First-principles data

Crystal, Space group, Case, Theory, Remark, Result
Sc4FeTe, C2/c, -, HISS, -, mean density of states in a window of roughly ±0.4 eV centred on E_F 0.462 states/eV per atom
Sc4GaGeC2, P-6m2, "(11-20) surface, 6.5 Å film", MACE-MPA-0 (machine-learned potential), -, specific surface energy 1.18 J/m^2
Cu₂SiTe₃(010) surface, "Cc, #9", 6.2-Å-thick slab, DFT-PBEsol, -, mean nearest-neighbor separation 2.472 Å; geometric slab thickness excluding atomic radii 4.857 Å; minimum interatomic distance 2.346 Å
wurtzite ZnSe, "P6₃mc, #186", "substitutional Si on the Zn site (SiZn), substituted fraction x = 1/18", DFT-PBEsol, -, substitution energy E_sub 2.61 eV
Gd6BiO12, R-3, "neutral O interstitial, 38-atom cell, from the pure elements", SevenNet-l3i5 (machine-learned potential), -, E_f 0.94 eV
Ba2SrCa, R3m, -, r2SCAN+SOC, doubtful: it includes the strain energy of another functional's geometry, formation energy per atom 0.05 eV per atom
Ba2CuAg3O4, C2/m, -, DFT-PBEsol, -, E_onset (α = 10 μm⁻¹) 2.311 eV; reflectivity at 589 nm 25.73 %; optical constant n at 589 nm 3.031; extinction coefficient κ (λ = 589 nm) 0.272; optical constant n at 193 nm 1.611; extinction coefficient κ (λ = 193 nm) 1.321
lithium azide (LiN₃), "C2/m, #12", "(010) slab, 9.9-Å-thick slab", PBEsol+D3(BJ), -, calculated minimum direct band gap 4.003 eV
Ba2LaZrO6, C2/m, "neutral La-on-Ba antisite, 30-atom cell", DFT-r2SCAN, -, mean radial shift ⟨Δr⟩ of the defect's first neighbours (negative if inward) -0.302 Å; maximum host-atom displacement 0.322 Å
SrCuGaSi₂, "I4̄m2, #119", -, DFT-r2SCAN, -, formation energy per atom -0.34 eV per atom
Fe5Co, P2/m, -, HSE12s, doubtful: the cell isn't fully relaxed, volume per atom 13.0 Å3/atom
BaPdZn₂, "Cmcm, #63", "substitutional Co on the Pd site (CoPd), substituted fraction x = 1/8", DFT-r2SCAN, -, substitution energy E_sub 2.03 eV
Ca₂SnO₄(100) surface, "Pbam, #55", 14.3-Å-thick slab, DFT-PBEsol, -, electron affinity χ 3.78 eV
BaMg6Zn4, P-6m2, "In substituting for Zn (8-fold site), 1 in 12", rVV10, -, mean density of states in a window of roughly ±0.4 eV centred on E_F 0.404 states/eV per atom
ordered Mg₀.₂₅Zn₀.₇₅Rh(112̄0) surface, "R3̄m, #166", 10.6-Å-thick slab, N12, -, work function Φ 4.36 eV
Ge₃Si₂C(100) surface, "I4̄m2, #119", "hydrogen-terminated film, 7.4 Å thick", DFT-PBEsol, -, electron affinity χ 3.71 eV
VSn₃S₆Se₂, "P2/m, #10", -, r2SCAN+D3(BJ), -, mean density of states in a window of roughly ±0.4 eV centred on E_F 0.256 states/eV per atom; near-E_F spin polarization 63.38 %; largest local magnetic moment (spin contribution) 1.230 μB
Ni₄CuIn, "F4̄3m, #216", "substitutional Ag on the Ni site (AgNi), substituted fraction x = 1/16", OFR2, not the ground state; doubtful, mean density of states in a window of roughly ±0.4 eV centred on E_F 0.994 states/eV per atom
Sr₂CuO₂ClI, "I4mm, #107", -, HISS, -, mean density of states in a window of roughly ±0.2 eV centred on E_F 0.091 states/eV per atom
LiAlP2S6, C2/c, "sheet, 1 layer", DFT-r2SCAN, -, calculated minimum direct band gap 3.532 eV
SnGeSiO6, P312, -, DFT-r2SCAN, -, volume per atom 9.6 Å3/atom
MgZrO₃, "Pnma, #62", -, optPBE-vdW, -, m_e* 1.10 m0
Zr₃TaWC₅, "Cm, #8", "neutral Ta-on-Zr antisite defect (TaZr) (site 3 of 3), calculated in a cell of 30 atoms", DFT-HSE06, -, mean density of states in a window of roughly ±0.4 eV centred on E_F 0.207 states/eV per atom
Ni₉In₂Sn, "P4/mmm, #123", "substitutional Pd on the Ni site (PdNi) (site 1 of 4), substituted fraction x = 1/36", DFT-r2SCAN, -, substitution energy E_sub -0.22 eV
YGaGe, P3m1, "(11-20) surface, 4.1 Å film", DFT (LDA), doubtful: it includes the strain energy of another functional's geometry, specific surface energy 1.25 J/m^2
HfCo2Ga, P63/mmc, "neutral Co vacancy, 32-atom cell, from the pure elements", DFT-PBEsol, -, E_f 1.02 eV
TaIrCo(101̄0) surface, "P6₃/mmc, #194", 7.3-Å-thick slab, DFT-PBEsol, -, specific surface energy 2.81 J/m^2
SnSi₈C(010) surface, "Cm, #8", 7.4-Å-thick slab, HISS, "doubtful: the k-points may have missed a band edge, or a crossing of bands", ionisation energy 5.25 eV
V2PdAgS4, P-3m1, "(11-20) surface, 4.7 Å film", DFT-r2SCAN, -, mean density of states in a window of roughly ±0.2 eV centred on E_F 0.700 states/eV per atom
Ba₂YbReO₆, "Fm3̄m, #225", -, r2SCAN+SOC, "doubtful: the run may have ended in a false, metastable or unconverged electronic or spin state", mean density of states in a window of roughly ±0.4 eV centred on E_F 1.063 states/eV per atom
NiTe₂V₂O₁₀, "P1̄, #2", -, PBEsol+DMFT, -, maximum long-time d-shell magnetic moment in the paramagnetic phase 1.786 μB; instantaneous d-shell moment (maximum over sites) 1.854 μB
ScPdAuAg, I-4m2, "(100) surface, 4.0 Å film", DFT-PBEsol, -, work function Φ 4.48 eV